When Cl on O's site in amorphous InGaZnO4 of low density (5.24 g/cm³) (at an O site originally bonded to Zn at 1.99 Å, Zn at 2.00 Å, In at 2.05 Å, In at 2.16 Å) is calculated with r2SCAN meta-GGA (remark: a learned potential made the glass; not checked against measurements; one site in one model; includes a lasting rearrangement of the glass), the reaction energy ΔE for V_O (charge 0) + ½Cl2 → filled site (charge +1) with EF at the conduction band minimum (negative if favourable) is -2.43 eV and the reaction energy ΔE for V_O (charge +2) + ½Cl2 → filled site (charge +1) with EF at the conduction band minimum (negative if favourable) is -2.27 eV.

We ran DD-PBE0 on amorphous indium gallium oxide (3:1 In:Ga) with one O replaced by F (site-averaged) (remark: a learned potential made the glass; not checked against measurements; the sites that gave a value needn't be typical) and found that its reaction energy ΔE for V_O (charge 0) + ½F2 → filled site (charge +1) with EF at the conduction band minimum (negative if favourable) is -4.32 eV.

We ran HSE06 (relaxed in HSE06) on N_O in amorphous In-Ga-Zn-O (In:Ga:Zn = 2:1:3) (O site originally coordinated by three In (2.10, 2.10, 2.26 Å) and one Zn (2.17 Å)) (remark: a learned potential made the glass; not checked against measurements, and a related check on crystals missed; one site in one model) and found that its reaction energy ΔE for V_O (charge 0) + ½N2 → filled site (charge -1) with EF at the conduction band minimum (negative if favourable) is 0.65 eV and its reaction energy ΔE for V_O (charge +2) + ½N2 → filled site (charge -1) with EF at the conduction band minimum (negative if favourable) is 1.43 eV.

We ran HISS on F_O in amorphous In-Ga-Zn-O (In:Ga:Zn = 3:2:1) (site: O, original bond lengths: O–Ga 1.88 and 1.89 Å, O–In 2.25 and 2.29 Å) (remark: a learned potential made the glass; not checked against measurements; one site in one model) and found that its reaction energy ΔE for V_O (charge 0) + ½F2 → filled site (charge +1) with EF at the conduction band minimum (negative if favourable) is -4.31 eV and its reaction energy ΔE for V_O (charge +2) + ½F2 → filled site (charge +1) with EF at the conduction band minimum (negative if favourable) is -5.51 eV.

We ran DD-PBE0 on N_O in amorphous In-Ga-Zn-O (In:Ga:Zn = 3:1:1) (O site with d(O–Ga) = 1.87 Å and d(O–In) = 2.18, 2.25, 2.30 Å in the defect-free cell) (remark: a learned potential made the glass; not checked against measurements, and a related check on crystals missed; one site in one model) and found that its reaction energy ΔE for V_O (charge 0) + ½N2 → filled site (charge -1) with EF at the conduction band minimum (negative if favourable) is -0.07 eV and its reaction energy ΔE for V_O (charge +2) + ½N2 → filled site (charge -1) with EF at the conduction band minimum (negative if favourable) is -0.94 eV.